Simulation summary

Crystal  Space group  Functional  Result
tetragonal BaMgPt intermetallic  P4/nmm  DFT (r2SCAN)  shortest Mg–Pt bond length 2.74 Å; shortest Ba–Pt bond length 3.35 Å
tetragonal Na$_{2}$SrUS$_{4}$ (sodium strontium uranium sulfide)  I$\bar{4}$m2  DFT (r2SCAN)  shortest U–S bond length 2.63 Å; shortest Na–S bond length 2.85 Å; shortest Sr–S bond length 2.88 Å
monoclinic Cs$_{2}$ZrCl$_{8}$ (cesium zirconium chloride)  C2/m  r²SCAN+rVV10  Cl–Cl nearest-neighbor distance 2.03 Å; shortest Zr–Cl bond length 2.45 Å; shortest Cs–Cl bond length 3.44 Å
BaDy2NiO5  Immm  r²SCAN+U  shortest Ni–O bond length 1.88 Å; shortest Dy–O bond length 2.24 Å; shortest Ba–O bond length 2.88 Å
cubic Gd$_{3}$Cu$_{3}$Sb$_{4}$ (gadolinium copper antimonide)  I$\bar{4}$3d  DFT (r2SCAN)  shortest Cu–Sb bond length 2.67 Å; shortest Gd–Cu bond length 2.94 Å
Mn2FeReO6  P21/c  r²SCAN+U  shortest Re–O bond length 1.91 Å; shortest Fe–O bond length 2.02 Å; shortest Mn–O bond length 2.10 Å
hexagonal BaNi$_{2}$In intermetallic  P6$_{3}$/mmc  DFT (r2SCAN)  shortest Ni–In bond length 2.57 Å; shortest Ba–Ni bond length 2.98 Å
monoclinic Ba$_{3}$Sc$_{2}$Sb$_{4}$ (barium scandium antimonide)  C2/m  r²SCAN+rVV10  shortest Sc–Sb bond length 2.76 Å; shortest Ba–Sb bond length 3.42 Å